First-principles data

According to r2SCAN, YNiAl (P-62m) has a density of 5.35 g/cc, an energy above the convex hull of competing phases of 8 meV per atom, a cohesion energy of 4.71 eV/atom and an electronic density of states at the Fermi level N(EF) of 0.78 per eV per atom.
At the the Wannier-Mott model (on r2SCAN's masses and permittivity) level, Ca3BN3 (P4/mmm) (remark: by the Wannier-Mott model) shows a calculated electron–hole binding energy counted in the optical gap E_opt of 0.14 eV.
According to r2SCAN, AgCr5S8 (P21/m) (remark: the magnetic order is undecided) has a maximum magnetic moment on an individual atom of 2.68 μ_B, a saturation magnetisation μ_0M_s of 0.00 T and an energy by which FM order is favored over the best competing order of -19 meV per magnetic atom.
At the r2SCAN+U level, V4FeNiO12 (C2) shows a volume per atom of 13.4 Å^3/atom.